Computed values

In-site Re in InAs was studied in DD-RSH-CAM (remark: spin-orbit coupling matters here, and is left out; less sure for a partly filled d or f shell; this method missed its lab check), where its (+/0) defect level above the top of the valence band equals 0.39 eV and its donor ionization energy (+/0) equals 0.15 eV.
Within HSE06, Hf-site Au in ZrHfO4 [P-1, no. 2] (alloy with an ordered atomic arrangement) (remark: spin-orbit coupling matters here, and is left out; less sure for a partly filled d or f shell; the host's gap may be too narrow) is found to have a (+/-) defect level above the top of the valence band of 1.37 eV and a (+/-) defect level below the bottom of the conduction band of 4.08 eV.
Within HSE06, a vacancy of W in free-standing monolayer WSe2 (2H) under 2% biaxial compression (remark: such values missed their lab check) is found to have a (+/0) defect level above the top of the valence band of 0.13 eV, a donor ionization energy (+/0) of 2.02 eV, a defect level ε(+1/0) with respect to the vacuum level of -5.28 eV, an acceptor ionization energy (0/-) of 1.12 eV, a (0/-) defect level below the bottom of the conduction band of 1.03 eV and a defect level ε(0/-1) with respect to the vacuum level of -4.28 eV.
Within r2SCAN+rVV10 + SOC, neighbouring Se vacancies within a single Se atomic plane of free-standing monolayer 1T-PtSe2 (remark: an unsure charge correction; such values missed their lab check) is found to have a (2+/+) defect level above the top of the valence band of -0.72 eV, a (2+/+) defect level below the bottom of the conduction band of 2.12 eV and a defect level ε(+2/+1) with respect to the vacuum level of -6.47 eV.
Within G0W0 from r2SCAN + r2SCAN relaxation energies, O-site S in bromellite (BeO) (remark: an unsure finite-size correction; the carriers may be the host's own; a charge may not be stable; the host's gap may be too narrow; not converged with the cell's size; not checked against measurements) is found to have a (4+/3+) defect level above the top of the valence band of 1.34 eV and a (3+/2+) defect level above the top of the valence band of 0.92 eV.
Within DD-r2SCAN, the complex formed by a H interstitial and Si-site B in zircon-type HfSiO4 (lowest-energy structure taken separately for each charge) (remark: not checked against measurements) is found to have a (+/0) defect level above the top of the valence band of 1.38 eV, a pressure coefficient of the (+1/0) transition level relative to the valence band maximum of 5 meV/GPa and a ∂(E_CBM − ε(+1/0))/∂P of 19 meV/GPa.
Li-site Cr in ferroelectric NbLiO3 [R3c, no. 161] was studied in r2SCAN with HSE06 band edges (remark: less sure for a partly filled d or f shell; the host's gap is unsure; this method missed its lab check), where its (3+/2+) defect level above the top of the valence band equals 1.88 eV and its (3+/2+) defect level below the bottom of the conduction band equals 3.15 eV.
Within G0W0 from r2SCAN + r2SCAN relaxation energies, K at a substitutional site in Si (remark: not converged with the cell's size; not checked against measurements) is found to have a (+/0) defect level above the top of the valence band of 0.62 eV and an acceptor ionization energy (0/-) of 1.07 eV. When Si (Fd-3m) is measured, the defect level below the conduction band is 0.77 eV (for K, donor).
The complex formed by an O vacancy defect and O-site N in alpha-Al2O3 (lowest-energy structure taken separately for each charge) was studied in r2SCAN (remark: not checked against measurements), where its (+/0) defect level above the top of the valence band equals 3.24 eV, its pressure coefficient of the (+1/0) transition level relative to the valence band maximum equals -14 meV/GPa and its ∂(E_CBM − ε(+1/0))/∂P equals 64 meV/GPa.
oxygen interstitial (O_i) in amorphous InGaZnO4 (at a site where it rests at charge 0 as a peroxide ion, with O bonded to In at 2.15 Å, Ga at 2.20 Å, In at 2.30 Å, and O bonded to Ga at 1.95 Å, Zn at 2.13 Å) was studied in HSE06 (remark: a learned potential made the glass; not checked against measurements, and a related check on crystals missed; one site in one model; includes a lasting rearrangement of the glass), where its (0/2-) defect level above the top of the valence band equals 1.69 eV.
The complex formed by a H interstitial and O-site F in ferroelectric orthorhombic HfO2 (lowest-energy structure taken separately for each charge) was studied in r2SCAN (remark: not checked against measurements), where its (0/2-) defect level above the top of the valence band equals 4.53 eV, its pressure coefficient of the (0/-2) transition level relative to the valence band maximum equals 14 meV/GPa and its ∂(E_CBM − ε(0/-2))/∂P equals -3 meV/GPa.
Within DD-RSH-CAM, Ir on Ga's site in zinc-blende GaAs [F-43m] (remark: spin-orbit coupling matters here, and is left out; less sure for a partly filled d or f shell) is found to have a (+/0) defect level above the top of the valence band of 0.50 eV, a donor ionization energy (+/0) of 1.07 eV, an acceptor ionization energy (0/-) of 1.04 eV and a (0/-) defect level below the bottom of the conduction band of 0.53 eV.
A H interstitial in ZnSe was studied in r2SCAN with HSE06 band edges (remark: the host's gap may be too narrow), where its (+/-) defect level above the top of the valence band equals 1.65 eV and its (+/-) defect level below the bottom of the conduction band equals 0.77 eV.
Within r2SCAN+rVV10 + SOC, substitutional niobium on the tungsten sublattice of an unsupported 2H-WS2 monolayer at 4% tensile biaxial strain (remark: such values missed their lab check) is found to have an acceptor ionization energy (0/-) of 0.47 eV, a (0/-) defect level below the bottom of the conduction band of 0.51 eV and a defect level ε(0/-1) with respect to the vacuum level of -5.20 eV.
Within HSE06, complex of P_S and an adjacent in-plane V_S in a free-standing 2H-phase MoS2 monolayer (remark: such values missed their lab check) is found to have a (+/0) defect level above the top of the valence band of -0.17 eV, a donor ionization energy (+/0) of 2.39 eV, a defect level ε(+1/0) with respect to the vacuum level of -6.54 eV, an acceptor ionization energy (0/-) of 0.83 eV, a (0/-) defect level below the bottom of the conduction band of 1.39 eV and a defect level ε(0/-1) with respect to the vacuum level of -5.55 eV.
Ge on Sc's site in cubic Sc2O3 [Ia-3] (on the 8a site with 6 O neighbours at a mean 2.12 Å) was studied in G0W0 from r2SCAN + r2SCAN relaxation energies (remark: the host's gap may be too narrow; not converged with the cell's size; not checked against measurements), where its (+/-) defect level above the top of the valence band equals 4.57 eV.
Within HSE06, Al-site Ru in zincblende AlP (remark: less sure for a partly filled d or f shell) is found to have a (+/0) defect level above the top of the valence band of 1.13 eV, a donor ionization energy (+/0) of 1.15 eV, an acceptor ionization energy (0/-) of 1.81 eV and a (0/-) defect level below the bottom of the conduction band of 0.48 eV.
Within DD-PBE0 on r2SCAN geometries, an additional In atom in carbon-doped oxide (SiCOH) with one methyl per Si atom (cell average, taking the minimum-energy configuration from each cell) (remark: not checked against measurements; the glass is a bond-switching model) is found to have a (2+/+) defect level above the top of the valence band of 1.50 eV and a (+/0) defect level above the top of the valence band of 6.26 eV.
Within DD-RSH-CAM, a W interstitial in alpha-Ga2O3 [R-3c, no. 167] (remark: a lower state may be missing; spin-orbit coupling matters here, and is left out; less sure for a partly filled d or f shell; a charge may not be stable; the host's gap may be too wide; this method missed its lab check) is found to have a (5+/4+) defect level above the top of the valence band of 3.58 eV, a (5+/4+) defect level below the bottom of the conduction band of 2.32 eV, a (4+/3+) defect level above the top of the valence band of 3.71 eV and a (4+/3+) defect level below the bottom of the conduction band of 2.19 eV.
Within DD-r2SCAN, Cu on Mg's site in MgO [Fm-3m] (in its lowest form at each charge) (remark: not checked against measurements) is found to have an acceptor ionization energy (0/-) of 5.35 eV, a pressure coefficient of the (0/-1) transition level relative to the valence band maximum of 26 meV/GPa and a ∂(E_CBM − ε(0/-1))/∂P of 38 meV/GPa.
Within HSE06, a vacancy of O in ZrSiO4 [I41/amd] (in its lowest form at each charge) (remark: not checked against measurements) is found to have an acceptor ionization energy (0/-) of 5.92 eV, a pressure coefficient of the (0/-1) transition level relative to the valence band maximum of 22 meV/GPa and a ∂(E_CBM − ε(0/-1))/∂P of 6 meV/GPa.
Ge on Zr's site in monoclinic ZrO2 [P21/c] was studied in HSE06 (remark: the carriers may be the host's own; a charge may not be stable; the host's gap may be too narrow), where its (2+/0) defect level above the top of the valence band equals 1.03 eV and its (2+/0) defect level below the bottom of the conduction band equals 4.24 eV.
O_i defect in amorphous In-Ga-Zn oxide, cation ratio In:Ga:Zn = 5:1:3 (at a site where it rests at charge 0 as a peroxide ion, with O bonded to In at 2.17 Å, In at 2.21 Å, and O bonded to Zn at 2.00 Å, Zn at 2.07 Å, Zn at 2.19 Å) was studied in HSE06 (remark: a learned potential made the glass; not checked against measurements, and a related check on crystals missed; one site in one model), where its (0/2-) defect level above the top of the valence band equals 1.19 eV.
Within HSE06, Pt on Si's site in zinc-blende GeSi [F-43m] (remark: spin-orbit coupling matters here, and is left out; less sure for a partly filled d or f shell) is found to have a (+/0) defect level above the top of the valence band of 0.22 eV, a donor ionization energy (+/0) of 0.87 eV, an acceptor ionization energy (0/-) of 0.78 eV and a (0/-) defect level below the bottom of the conduction band of 0.31 eV.
The complex formed by an O vacancy defect and O-site N in rutile GeO2 [P4_2/mnm, no. 136] (lowest-energy structure taken separately for each charge) was studied in DD-r2SCAN (remark: its two charges lie on unlike sites or axes; not checked against measurements), where its (+/-) defect level above the top of the valence band equals 3.84 eV, its pressure coefficient of the (+1/-1) transition level relative to the valence band maximum equals 1 meV/GPa and its ∂(E_CBM − ε(+1/-1))/∂P equals 51 meV/GPa.
Within r2SCAN+rVV10 with HSE06 band edges + a hydrogenic model with r2SCAN's band mass, interstitial B in alpha-SnO [P4/nmm] (remark: an unsure finite-size correction; a lower state may be missing; this method missed its lab check) is found to have a (+/0) defect level above the top of the valence band of 0.26 eV and a donor ionization energy (+/0) of 0.01 eV.
Within dielectric-dependent range-separated hybrid r2SCAN, an adatom of Sb on free-standing monolayer 1T-SnSe2 (remark: such values missed their lab check) is found to have a (2+/+) defect level above the top of the valence band of 0.44 eV, a (2+/+) defect level below the bottom of the conduction band of 1.92 eV and a defect level ε(+2/+1) with respect to the vacuum level of -6.60 eV.
A F interstitial in C [Fd-3m, no. 227] was studied in DD-RSH-CAM (remark: a lower state may be missing; this method missed its lab check), where its (+/0) defect level above the top of the valence band equals 3.65 eV and its donor ionization energy (+/0) equals 1.91 eV.
Ru on Al's site in zinc-blende AlAs [F-43m] was studied in r2SCAN with HSE06 band edges (remark: less sure for a partly filled d or f shell), where its (+/0) defect level above the top of the valence band equals 1.02 eV, its donor ionization energy (+/0) equals 1.07 eV, its acceptor ionization energy (0/-) equals 1.63 eV and its (0/-) defect level below the bottom of the conduction band equals 0.46 eV.
Within HSE06, a Co interstitial in cubic BN (remark: a lower state may be missing; less sure for a partly filled d or f shell; the host's gap may be too narrow; this method missed its lab check) is found to have a (2+/+) defect level above the top of the valence band of 1.03 eV, a (2+/+) defect level below the bottom of the conduction band of 4.76 eV, a (+/0) defect level above the top of the valence band of 3.65 eV, a donor ionization energy (+/0) of 2.14 eV, an acceptor ionization energy (0/-) of 4.15 eV and a (0/-) defect level below the bottom of the conduction band of 1.64 eV.
Pb-site Sn in TiZrPb2O6 [R3m, no. 160] (3a site, CN = 9 (O), d_avg = 2.77 Å) was studied in HSE06 (remark: the host's gap is unsure), where its (2+/0) defect level above the top of the valence band equals 1.28 eV and its (2+/0) defect level below the bottom of the conduction band equals 2.65 eV.
Within HSE06, a Ga vacancy defect in CuAu-type GaInAs2 (ordered alloy, ground-state structure in each charge state) (remark: not checked against measurements) is found to have a (2-/3-) defect level above the top of the valence band of 0.53 eV, a pressure coefficient of the (-2/-3) transition level relative to the valence band maximum of -8 meV/GPa and a ∂(E_CBM − ε(-2/-3))/∂P of 112 meV/GPa.